compound  space group  system  theory  remark  highest phonon wavenumber at q = 0 (without LO–TO splitting) [cm-1]
CrPd₄W  P4/mmm  -  PET-OMat-S (machine-learned potential)  not the ground state; without LO-TO splitting  251
H8Mn3P2O12  P21/c  -  CHGNet 0.3.0 (machine-learned potential)  not the ground state; without LO-TO splitting  2956
CaInSbSe  R3m  -  SevenNet-l3i5 (machine-learned potential)  without LO-TO splitting  190
AsBa₄Cl₅  Immm  -  MACE-MPA-0 (machine-learned potential)  without LO-TO splitting  178
weberite-type La₃NbO₇  Pnma  +2.4% (100) biaxial strain  r2SCAN  without LO-TO splitting  835
Co₃Cu₃Sn₂  Pmmm  -  PET-OMat-S (machine-learned potential)  without LO-TO splitting  228
Al₅Au₄  P-1  -  PBEsol  without LO-TO splitting  354
MgTi2C  R-3m  -  SevenNet-0 (machine-learned potential)  without LO-TO splitting  507
BrCaO₆Rh  P312  -  MACE-MPA-0+D3(BJ) (machine-learned potential)  without LO-TO splitting  586
Ca2NiCd3Ga4  P-4m2  -  MACE-MPA-0 (machine-learned potential)  without LO-TO splitting  202
UNi4Al  F-43m  -  MACE-MPA-0 (machine-learned potential)  without LO-TO splitting  336
CrCu₃  Pm-3m  -  PBEsol  not the ground state; without LO-TO splitting  265
CsNaPo  P4/nmm  -  PBEsol  without LO-TO splitting  166
InGaAlSb3  Cm  -  SevenNet-0 (machine-learned potential)  without LO-TO splitting  282
C₂₀H₂₈I₂O₄  P2₁/c  -  HSE06+D3(BJ)  without LO-TO splitting  3224
Br₂Cl₄K₂Te  I4/mmm  -  PBEsol  without LO-TO splitting  276